Calculated properties

Task: estimate the SCAN result for rhombohedral Nb3W3PtAl (R3) (remark: doubtful: it includes the strain energy of another functional's geometry).
Answer: enthalpy of formation -0.2 eV atom⁻¹